{"formula": "Sr6HfO8", "sg": "Fm-3m", "xc": "HSE06 with independent particles", "Abbe number on HSE06's bands": 40.9, "electronic permittivity by independent particles on HSE06's bands": 3.15, "absorption coefficient at 193 nm on HSE06's bands [per μm]": 29.40}
{"formula": "orthorhombic TiGe", "sg": "Pnma, orthorhombic", "xc": "r²SCAN", "shear modulus [GPa]": 78, "Young's modulus [GPa]": 198}